DFT results

[MS1] Ag2AuAl [P4/mmm, No. 123]: density of electronic states g(E) within roughly 0.2 eV on either side of the Fermi level = 0.258 states/eV per atom, average Fermi velocity = 9.945 10⁵ m/s
[DFT-PBEsol] Sr3MoSe6 [C2/m, No. 12] (remark: doubtful: a missing or small moment may come from starting with too little spin, or none): density of electronic states g(E) within roughly 0.2 eV on either side of the Fermi level = 0.536 states/eV per atom
[r²SCAN+D3(BJ)] 3R-tantalum carbosulfide, +3% biaxial strain in the (0001) plane: density of electronic states g(E) within roughly 0.2 eV on either side of the Fermi level = 0.271 states/eV per atom, energy relative to the unstrained structure = 29.77 meV atom⁻¹, average in-plane normal stress (+ tensile, − compressive) = 9.830 GPa
[mBEEF] Cd6SnO8 [Fm-3m, No. 225], at 2 GPa: computed band gap E_g = 0.61 eV
[DFT-HSE06] PdSn6 [P4/mmm, No. 123]: atomic volume = 25.4 Å3/atom
[DFT-HSE06] Ta4InSnC2 [P-6m2, No. 187]: computed band gap E_g = 0.00 eV
[DFT-r2SCAN] TaMoCN [P3m1, No. 156], -1% biaxial strain in the (0001) plane: atomic volume = 10.6 Å3/atom
[PET-OMat-S (machine-learned potential)] In2B3As3Sb2 [Imm2, No. 44]: bulk elastic modulus = 69 GPa
[DFT-PBEsol] BaZn2Si [Cmcm, No. 63]: density of electronic states g(E) within roughly 0.2 eV on either side of the Fermi level = 0.325 states/eV per atom, isotropic shear modulus μ (Hill approximation) = 29.28 GPa, isotropic Young's modulus in the Voigt–Reuss–Hill (VRH) scheme = 73.80 GPa, total energy with respect to the R3m structure = -38.99 meV atom⁻¹, polycrystalline Poisson's ratio ν (Hill average) = 0.260, longitudinal sound speed in the polycrystalline material = 4.023 km/s
[DFT (LDA)] Cd2Si2Sb3P [C2, No. 5] (remark: doubtful: it includes the strain energy of another functional's geometry): E_form = 0.04 eV/atom
[PET-MAD-S 1.6 (machine-learned potential)] NaAg2AlCl6 [Fm-3m] (remark: without LO-TO splitting): maximum zone-center phonon frequency (no LO-TO splitting) = 381 cm^-1
[optB88-vdW] AuPb [P63/mmc]: bulk elastic modulus = 56 GPa